According to PBE, O<sub>7</sub>P<sub>2</sub>V (P2<sub>1</sub>/m) has a density of 3.58 g/cm³, an energy above competing phases of 234 meV/atom and a cohesive energy of 5.39 eV/atom. At the r2SCAN level, Be<sub>2</sub>Ni<sub>2</sub>Si (P-4c2) shows a volume of 10.5 Å³ per atom. At the r2SCAN level, orthorhombic LaO<sub>3</sub>Sc (Pnma) shows a formation energy of -3.83 eV per atom. At the PBE level, KBiP₂Se₆ (P2₁) shows a magnetic moment of 0.00 μB per atom.